r²SCAN+rVV10 with HSE06 band edges predicts that hexagonal Ti<sub>3</sub>Al(20-21) deposited on cubic Li<sub>3</sub>Sb(110) (remark: this method failed a lab check: a barrier's change between two metals on one substrate) has an electron barrier height of 0.225 eV and a hole barrier height of 0.804 eV.

r²SCAN+rVV10 with HSE06 band edges gives single-layer Sb<sub>2</sub>Te<sub>3</sub> contacted by Pt(111) (remark: this method failed a lab check: a barrier's change between two contacts, against spectra) an electron barrier height of 0.0172 eV and a hole barrier height of 0.717 eV.

r²SCAN+rVV10 with HSE06 band edges gives tetragonal PdHg(101) deposited on rhombohedral BaTiF<sub>6</sub>(01-12) (remark: this method failed a lab check: a barrier's change between two metals on one substrate) an electron barrier height of 0.923 eV and a hole barrier height of 5.72 eV.

r²SCAN with HSE06 band edges gives Zr<sub>5</sub>Si<sub>3</sub> deposited on BAs(110) (remark: this method failed a lab check: a barrier's change between two contacts on one III–V crystal; this method failed a lab check: a barrier's change between two nitrides or other such compounds on Si or Ge) an electron barrier height of 1.27 eV and a hole barrier height of 0.486 eV.

r²SCAN+rVV10 with HSE06 band edges predicts that I41md TaAs(001) on Pbca PdS2(001) (remark: this method failed a lab check: a barrier's change between two metals on one substrate) has an electron barrier height of 0.573 eV and a hole barrier height of 0.333 eV.

r²SCAN+rVV10 with HSE06 band edges predicts that orthorhombic TiGe<sub>2</sub>(010) deposited on cubic SrS(100) (remark: this method failed a lab check: a barrier's change between two metals on one substrate) has an electron barrier height of 0.885 eV and a hole barrier height of 2.53 eV.

r²SCAN+rVV10 with HSE06 band edges gives orthorhombic W<sub>2</sub>C(010) deposited on rhombohedral B<sub>6</sub>P(10-11) (remark: this method failed a lab check: a barrier's change between two metals on one substrate) an electron barrier height of 1.37 eV and a hole barrier height of 1.83 eV.

r²SCAN+rVV10 with HSE06 band edges gives hexagonal Ti<sub>2</sub>GaC(0001) deposited on cubic BeS(100) (remark: this method failed a lab check: a barrier's change between two metals on one substrate) an electron barrier height of 1.42 eV and a hole barrier height of 2.66 eV.

r²SCAN+rVV10 with HSE06 band edges predicts that monolayer ZrS3 on IrTe2 (remark: this method failed a lab check: a barrier's change between two contacts, against spectra) has an electron barrier height of 0.406 eV and a hole barrier height of 1.62 eV.

r²SCAN with HSE06 band edges gives HfSi<sub>2</sub> deposited on ZnS(110) (remark: this method failed a lab check: a barrier's change between two contacts on one III–V crystal; this method failed a lab check: a barrier's change between two nitrides or other such compounds on Si or Ge) an electron barrier height of 1.15 eV and a hole barrier height of 2.21 eV.

r²SCAN+rVV10 with HSE06 band edges predicts that Pm-3m Ti3AlN(100) on Fm-3m MgO(100), fit 2 (remark: this method failed a lab check: a barrier's change between two metals on one substrate) has an electron barrier height of 2.36 eV and a hole barrier height of 4.33 eV.

r²SCAN with HSE06 band edges gives Er deposited on BeTe(001) (remark: this method failed a lab check: a barrier's change between two contacts on one III–V crystal; this method failed a lab check: a barrier's change between two nitrides or other such compounds on Si or Ge; 4f levels left out) an electron barrier height of 1.28 eV and a hole barrier height of 1.13 eV.

r²SCAN+rVV10 with HSE06 band edges gives the B-type pentoxide-structured Nb<sub>2</sub>O<sub>5</sub>(100)/Re(0001) interface an electron barrier height of 0.718 eV.

r²SCAN+rVV10 with HSE06 band edges gives trigonal SiTe<sub>2</sub>(0001) deposited on cubic ZnS(111)A (remark: this method failed a lab check: a barrier's change between two metals on one substrate) an electron barrier height of 2.92 eV and a hole barrier height of 0.482 eV.

r²SCAN+rVV10 with HSE06 band edges gives cubic Al(100) deposited on tetragonal CaHCl(001) (remark: this method failed a lab check: a barrier's change between two metals on one substrate) an electron barrier height of 1.99 eV and a hole barrier height of 2.93 eV.

r²SCAN+rVV10 with HSE06 band edges predicts that cubic Au(100) deposited on cubic SrSe(100) (remark: this method failed a lab check: a barrier's change between two metals on one substrate) has an electron barrier height of 1.25 eV and a hole barrier height of 1.69 eV.

r²SCAN+rVV10 with HSE06 band edges gives P63/mcm Sc5Si3(0001) on Fm-3m ThO2(111) (remark: this method failed a lab check: a barrier's change between two metals on one substrate) an electron barrier height of 1.75 eV and a hole barrier height of 4.29 eV.

Experiment gives Au on ZrO2 a Schottky barrier for electrons of 3.5 eV (ALD film on (100) Si, internal photoemission). r²SCAN+rVV10 with HSE06 band edges gives the ZrO<sub>2</sub>(001) (tetragonal zirconia type)/Au(001) interface an electron barrier height of 1.48 eV.

r²SCAN+rVV10 with HSE06 band edges predicts that Fm-3m Co2MnSi(110) on Pnma CaTiO3(001) (remark: this method failed a lab check: a barrier's change between two metals on one substrate) has an electron barrier height of 0.331 eV and a hole barrier height of 3.60 eV.

r²SCAN+rVV10 with HSE06 band edges predicts that monolayer BiOCl on TaS2 (remark: this method failed a lab check: a barrier's change between two contacts, against spectra) has an electron barrier height of 1.38 eV and a hole barrier height of 2.16 eV.

r²SCAN+rVV10 with HSE06 band edges gives monoclinic NbSb<sub>2</sub>(20-1) deposited on cubic ZnS(110) (remark: this method failed a lab check: a barrier's change between two metals on one substrate) an electron barrier height of 1.75 eV and a hole barrier height of 1.65 eV.

r²SCAN+rVV10 with HSE06 band edges predicts that cubic Ag(111) deposited on cubic BAs(111)B, lattice match 2 (remark: this method failed a lab check: a barrier's change between two metals on one substrate) has an electron barrier height of 1.51 eV and a hole barrier height of 0.246 eV.

r²SCAN+rVV10 with HSE06 band edges gives R-3m Bi(01-12) on P42/mnm SnO2(110) (remark: this method failed a lab check: a barrier's change between two metals on one substrate) an electron barrier height of -0.242 eV and a hole barrier height of 3.10 eV.

r²SCAN+rVV10 with HSE06 band edges predicts that Fm-3m ZrB12(100) on P63mc AlN(11-20) (remark: this method failed a lab check: a barrier's change between two metals on one substrate) has an electron barrier height of 2.73 eV and a hole barrier height of 2.92 eV.

r²SCAN with HSE06 band edges predicts that Cr<sub>3</sub>Si deposited on Si(111) has an electron barrier height of 0.472 eV and a hole barrier height of 0.647 eV.

r²SCAN+rVV10 with HSE06 band edges predicts that tetragonal FePt(001) deposited on orthorhombic Zn<sub>2</sub>SnO<sub>4</sub>(001) [spinel (100)] (remark: this method failed a lab check: a barrier's change between two metals on one substrate) has an electron barrier height of -0.220 eV and a hole barrier height of 3.04 eV.

r²SCAN+rVV10 with HSE06 band edges gives Fm-3m Al(110) on Pnma YScO3(001) (remark: this method failed a lab check: a barrier's change between two metals on one substrate) an electron barrier height of 3.01 eV and a hole barrier height of 3.30 eV.

r²SCAN+rVV10 with HSE06 band edges predicts that hexagonal V<sub>2</sub>GaC(0001) deposited on orthorhombic MgSiN<sub>2</sub>(010) (remark: this method failed a lab check: a barrier's change between two metals on one substrate) has an electron barrier height of 2.47 eV and a hole barrier height of 3.12 eV.

r²SCAN+rVV10 with HSE06 band edges gives cubic K(100) deposited on cubic KF(100) (remark: this method failed a lab check: a barrier's change between two metals on one substrate) an electron barrier height of 1.66 eV and a hole barrier height of 6.74 eV.

r²SCAN+rVV10 with HSE06 band edges predicts that hexagonal NbN(10-10) deposited on cubic Li<sub>2</sub>Se(110) (remark: this method failed a lab check: a barrier's change between two metals on one substrate) has an electron barrier height of 2.78 eV and a hole barrier height of 0.894 eV.

r²SCAN+rVV10 with HSE06 band edges gives tetragonal In(110) deposited on tetragonal Sr<sub>2</sub>ZnN<sub>2</sub>(001) (remark: this method failed a lab check: a barrier's change between two metals on one substrate) an electron barrier height of 0.458 eV and a hole barrier height of 1.16 eV.

r²SCAN+rVV10 with HSE06 band edges predicts that cubic TmMg(111) deposited on rhombohedral InF<sub>3</sub>(0001) (remark: this method failed a lab check: a barrier's change between two metals on one substrate; 4f levels left out) has an electron barrier height of 0.0499 eV and a hole barrier height of 6.39 eV.